amorphous SiO₂ with 4.1 OH per 100 Å² of surface, reaction O-H* + HBpin → O-B(pin)* + H2 (HBpin = pinacolborane), 1.45 nm² supercell / r2SCAN+rVV10 (remark: one patch of a glass that a learned potential made; the slab has a lower form) / Bader charge of the reacting B atom at the transition state: 2.33 e